Calculated properties

* NbPt3 (P4/mmm), on the lattice of MoPt3: optB88-vdW calculated bandgap energy 0.00 eV
* ZrTiGe2Sb2 (P4mm, No. 99): DFT-r2SCAN calculated bandgap energy 0.00 eV